formula & space group & system & method & remark & highest-frequency Γ mode without LO–TO splitting [cm⁻¹] \\
\hline
CdMgSTe & Pmm2 & (100) plane strained biaxially by -1.5% & r²SCAN & without LO-TO splitting & 333 \\